Calculated properties

* SnSb2Te3 (P-3m1): r2SCAN meta-GGA magnetic moment 0.00 Bohr magnetons per atom
* Fe2Pt5 (C2/c, No. 15): r2SCAN meta-GGA magnetic moment 1.21 Bohr magnetons per atom